First-principles data

At the DFT-r2SCAN level, the B-Ga pair (B$_\text{Ga}$–Ga$_\text{i}$) in wurtzite gallium(III) nitride (charge +1, Cs symmetry, local vibrational mode: the highest of 2, mainly a stretch of N-B) shows a share of the mode's kinetic energy (on the defect's B) of 0.62, a share of the mode's kinetic energy (on an N 1.27 Å from the defect's B) of 0.38 and an angle of the motion from the c axis (for the defect's B) of 68 degrees.

At the DFT-r2SCAN level, the S-N pair (S$_\text{C}$–N$_\text{i}$) in 4H-silicon carbide (space group P6$_{3}$mc) (4H polytype, charge -1, Cs symmetry, local vibrational mode: the only one) shows a share of the mode's kinetic energy (on the defect's N) of 0.54, a share of the mode's kinetic energy (on a nearby C, the highest in share of 4 such) of 0.09, a share of the mode's kinetic energy (on a nearby C, the 2nd highest in share of 4 such) of 0.09, a share of the mode's kinetic energy (on a nearby C, the 3rd highest in share of 4 such) of 0.06, a share of the mode's kinetic energy (on a nearby C, the 4th highest in share of 4 such) of 0.06 and a share of the mode's kinetic energy (on a Si 1.75 Å from the defect's N, the higher in share of 2 such) of 0.03.

At the DFT-r2SCAN level, the N-Si pair (NO–SiHf) in o-hafnia (space group Pca2$_{1}$) (charge -1, at a 4-fold site of O, C1 symmetry, local vibrational mode: the 2nd highest of 3, mainly a stretch of O-Si) (remark: the structure may be metastable in r2SCAN) shows a share of the mode's kinetic energy (on an O 1.67 Å from the defect's Si) of 0.47, a share of the mode's kinetic energy (on the defect's Si) of 0.27, a share of the mode's kinetic energy (on an O 1.68 Å from the defect's Si) of 0.05 and a share of the mode's kinetic energy (on the defect's N) of 0.04.